First-principles data

tetragonal GaAlSb2 [P-4m2, #115], chlorine at an interstitial site, atomically ordered alloy by r2SCAN+rVV10 → Q_Bader(Cl), q = +1 -0.80 e, Q_Bader(Cl), q = -1 -0.97 e